Computed values

C₁₈H₁₂F₄ [P1̄, no. 2], uniaxially strained by +2% along [010] / non-SCC DFTB+LJ (tight binding) (remark: doubtful) / mean electron mass 5.43 electron masses
MgPb₂Te₄Zn [P3m1, no. 156] / mTASK / hole mass (harmonic mean over directions) 0.539 m_e
Ge2HgS2Te [P-3m1] / DFT-LDA / density of states within about 0.2 eV of the Fermi level 0.207 states/eV per atom
InY₂Zn [Imm2, no. 44] / GGA-PBEsol / energy of formation -0.38 eV per atom